First-principles data

* VFe5 (Cmmm): N12 (remark: doubtful) volume 11.1 Å³/atom
* MnCo2Ge (Fm-3m), -3% biaxial strain in the (001) plane: DFT (r2SCAN) volume 11.2 Å³/atom